First-principles data

| Formula | Space group | Theory | Result |
|---|---|---|---|
| Rb2LiFeCl6 | No. 225 | r2SCAN+U shifted to the HSE06 gap | photon energy hν at the 10 per micron onset of direct absorption 3.39 eV; direct-transition absorption coefficient α(589 nm) 0.00 per μm; photovoltaic efficiency limit of a 0.5 μm film from direct optical transitions 3.3 % |
| Na4Ga3Si3O12Br | No. 218 | r2SCAN shifted to the HSE06 gap | photon energy hν at the 10 per micron onset of direct absorption 6.86 eV; direct-transition absorption coefficient α(589 nm) 0.00 per μm; photovoltaic efficiency limit of a 0.5 μm film from direct optical transitions 0.0 % |
| Rb2Mn2(SO4)3 | No. 198 | r2SCAN+U shifted to the HSE06 gap | photon energy hν at the 10 per micron onset of direct absorption 7.60 eV; direct-transition absorption coefficient α(589 nm) 0.00 per μm; photovoltaic efficiency limit of a 0.5 μm film from direct optical transitions 0.0 % |
| CsAgCo2Cl8 | No. 1 | r2SCAN+U+rVV10 shifted to the HSE06 gap | photon energy hν at the 10 per micron onset of direct absorption 1.72 eV; photovoltaic efficiency limit of a 0.5 μm film from direct optical transitions 28.5 % |
| Cs2NaMoF6 | No. 225 | r2SCAN+U shifted to the HSE06 gap | photon energy hν at the 10 per micron onset of direct absorption 8.17 eV; direct-transition absorption coefficient α(589 nm) 0.00 per μm; photovoltaic efficiency limit of a 0.5 μm film from direct optical transitions 0.0 % |
| KNi(SO4)2 | P-3 | r2SCAN+U shifted to the HSE06 gap | photon energy hν at the 10 per micron onset of direct absorption 1.45 eV; photovoltaic efficiency limit of a 0.5 μm film from direct optical transitions 28.9 % |
| Rb2LiMoF6 | No. 225 | r2SCAN+U shifted to the HSE06 gap | photon energy hν at the 10 per micron onset of direct absorption 7.75 eV; direct-transition absorption coefficient α(589 nm) 0.00 per μm; photovoltaic efficiency limit of a 0.5 μm film from direct optical transitions 0.0 % |
| Li4GaIrO6 | No. 5 | r2SCAN shifted to the HSE06 gap | photon energy hν at the 10 per micron onset of direct absorption 1.44 eV; photovoltaic efficiency limit of a 0.5 μm film from direct optical transitions 31.2 % |
| Cs2LiBiCl6 | No. 225 | r2SCAN+rVV10 shifted to the HSE06 gap | photon energy hν at the 10 per micron onset of direct absorption 4.94 eV; direct-transition absorption coefficient α(589 nm) 0.00 per μm; photovoltaic efficiency limit of a 0.5 μm film from direct optical transitions 0.0 % |
| elpasolite Cs2NaBiF6 | No. 225 | r2SCAN shifted to the HSE06 gap + spin-orbit coupling | photon energy hν at the 10 per micron onset of direct absorption 5.56 eV; direct-transition absorption coefficient α(589 nm) 0.00 per μm; photovoltaic efficiency limit of a 0.5 μm film from direct optical transitions 0.0 % |
| K2PtCl6-type rubidium hexachlorozirconate | - | r2SCAN+rVV10 shifted to the HSE06 gap | photon energy hν at the 10 per micron onset of direct absorption 5.14 eV; direct-transition absorption coefficient α(589 nm) 0.00 per μm; photovoltaic efficiency limit of a 0.5 μm film from direct optical transitions 0.0 % |
| LiIn2CrF6 | No. 225 | r2SCAN+U shifted to the HSE06 gap | photon energy hν at the 10 per micron onset of direct absorption 4.57 eV; direct-transition absorption coefficient α(589 nm) 0.00 per μm; photovoltaic efficiency limit of a 0.5 μm film from direct optical transitions 1.0 % |
| BaSrCaWO6 | No. 216 | r2SCAN shifted to the HSE06 gap | photon energy hν at the 10 per micron onset of direct absorption 4.87 eV; direct-transition absorption coefficient α(589 nm) 0.00 per μm; photovoltaic efficiency limit of a 0.5 μm film from direct optical transitions 0.0 % |
| potassium iodide (KI) | No. 225 | r2SCAN+rVV10 shifted to the HSE06 gap | photon energy hν at the 10 per micron onset of direct absorption 5.85 eV; direct-transition absorption coefficient α(589 nm) 0.00 per μm; photovoltaic efficiency limit of a 0.5 μm film from direct optical transitions 0.0 % |
| Fr2RbAgF6 | No. 225 | r2SCAN shifted to the HSE06 gap | photon energy hν at the 10 per micron onset of direct absorption 3.10 eV; direct-transition absorption coefficient α(589 nm) 0.00 per μm; photovoltaic efficiency limit of a 0.5 μm film from direct optical transitions 0.8 % |
| Na3MgIr2O6 | C2/m | r2SCAN shifted to the HSE06 gap | photon energy hν at the 10 per micron onset of direct absorption 1.63 eV; direct-transition absorption coefficient α(589 nm) 24 per μm; photovoltaic efficiency limit of a 0.5 μm film from direct optical transitions 28.3 % |
| FrBH4 | No. 216 | r2SCAN shifted to the HSE06 gap | photon energy hν at the 10 per micron onset of direct absorption 7.06 eV; direct-transition absorption coefficient α(589 nm) 0.00 per μm; photovoltaic efficiency limit of a 0.5 μm film from direct optical transitions 0.0 % |
| LiSrRhH6 | F-43m | r2SCAN shifted to the HSE06 gap | photon energy hν at the 10 per micron onset of direct absorption 5.21 eV; direct-transition absorption coefficient α(589 nm) 0.00 per μm; photovoltaic efficiency limit of a 0.5 μm film from direct optical transitions 0.0 % |
| CsRb3I4 | No. 221 | r2SCAN shifted to the HSE06 gap + spin-orbit coupling | photon energy hν at the 10 per micron onset of direct absorption 5.44 eV; direct-transition absorption coefficient α(589 nm) 0.00 per μm; photovoltaic efficiency limit of a 0.5 μm film from direct optical transitions 0.0 % |
| calcium pyrotantalate (Ca2Ta2O7) | No. 227 | r2SCAN shifted to the HSE06 gap | photon energy hν at the 10 per micron onset of direct absorption 5.37 eV; direct-transition absorption coefficient α(589 nm) 0.00 per μm; photovoltaic efficiency limit of a 0.5 μm film from direct optical transitions 0.1 % |
| NaNi(SO4)2 | No. 147 | r2SCAN+U shifted to the HSE06 gap | photon energy hν at the 10 per micron onset of direct absorption 1.29 eV; photovoltaic efficiency limit of a 0.5 μm film from direct optical transitions 29.2 % |
| KMn(PO4)2 | No. 2 | r2SCAN+U shifted to the HSE06 gap | photon energy hν at the 10 per micron onset of direct absorption 1.24 eV; photovoltaic efficiency limit of a 0.5 μm film from direct optical transitions 28.9 % |
| PuGeF6 | No. 225 | r2SCAN shifted to the HSE06 gap | photon energy hν at the 10 per micron onset of direct absorption 2.90 eV; direct-transition absorption coefficient α(589 nm) 0.00 per μm; photovoltaic efficiency limit of a 0.5 μm film from direct optical transitions 6.7 % |
| quadruple perovskite LaMn3Cr4O12 | - | r2SCAN+U shifted to the HSE06 gap | photon energy hν at the 10 per micron onset of direct absorption 3.57 eV; direct-transition absorption coefficient α(589 nm) 0.00 per μm; photovoltaic efficiency limit of a 0.5 μm film from direct optical transitions 2.2 % |
| K2CaVCl6 | No. 225 | r2SCAN+U+rVV10 shifted to the HSE06 gap | photon energy hν at the 10 per micron onset of direct absorption 5.36 eV; direct-transition absorption coefficient α(589 nm) 0.00 per μm; photovoltaic efficiency limit of a 0.5 μm film from direct optical transitions 0.0 % |
| Zr2I3Cl3 | No. 189 | r2SCAN+rVV10 shifted to the HSE06 gap | photon energy hν at the 10 per micron onset of direct absorption 1.23 eV; photovoltaic efficiency limit of a 0.5 μm film from direct optical transitions 23.8 % |
| KLi3Ca4Cl12 | No. 204 | r2SCAN+rVV10 shifted to the HSE06 gap | photon energy hν at the 10 per micron onset of direct absorption 7.41 eV; direct-transition absorption coefficient α(589 nm) 0.00 per μm; photovoltaic efficiency limit of a 0.5 μm film from direct optical transitions 0.0 % |
| PbZr3O4F6 | No. 225 | r2SCAN shifted to the HSE06 gap | photon energy hν at the 10 per micron onset of direct absorption 5.76 eV; direct-transition absorption coefficient α(589 nm) 0.00 per μm; photovoltaic efficiency limit of a 0.5 μm film from direct optical transitions 0.0 % |
| cesium hexachlorocerate(IV) (Cs2CeCl6) | No. 225 | r2SCAN+rVV10 shifted to the HSE06 gap | photon energy hν at the 10 per micron onset of direct absorption 3.60 eV; direct-transition absorption coefficient α(589 nm) 0.00 per μm; photovoltaic efficiency limit of a 0.5 μm film from direct optical transitions 1.1 % |
| AgCuCl6 | No. 2 | r2SCAN+rVV10 shifted to the HSE06 gap | photon energy hν at the 10 per micron onset of direct absorption 1.67 eV; photovoltaic efficiency limit of a 0.5 μm film from direct optical transitions 26.8 % |
| RbLi3Pa4O12 | Im-3 | r2SCAN shifted to the HSE06 gap | photon energy hν at the 10 per micron onset of direct absorption 5.73 eV; direct-transition absorption coefficient α(589 nm) 0.00 per μm; photovoltaic efficiency limit of a 0.5 μm film from direct optical transitions 0.0 % |
| ZnPuF6 | No. 225 | r2SCAN shifted to the HSE06 gap | photon energy hν at the 10 per micron onset of direct absorption 6.38 eV; direct-transition absorption coefficient α(589 nm) 0.00 per μm; photovoltaic efficiency limit of a 0.5 μm film from direct optical transitions 0.0 % |